fcc iridium (111) junction containing 3.5 fluorine atoms per square nanometre at the interface, stacking from bottom to top, close-packed rows parallel, leads aligned by PBEsol+SOC + Landauer transport (remark: the same calculation in r2SCAN missed its lab check on sharp joins of pure metals; an idealized interface) → RA 0.513 fΩ m², mean electron reflectance 48.1 %, Landauer conductance per unit cross-sectional area 0.9388 ×10¹⁵ S/m²